First-principles data

Nb₂N (R-3m), under 8 GPa
functional: HSE
calculated VBM–CBM gap: 0.00 eV
experiment: Nb2N (phase not stated) at ambient pressure: band gap 0 eV (a metal, no gap)

CsH₂I (Pmmn)
functional: HSE06+D3
calculated VBM–CBM gap: 5.52 eV

Mg6SnAl (P4/mmm)
functional: HSE
calculated VBM–CBM gap: 0.00 eV

Mg₂Cd₃Se₅ (R-3m)
functional: LDA
remark: doubtful: the gap is so narrow that the bands may be crossed or inverted
calculated VBM–CBM gap: 0.11 eV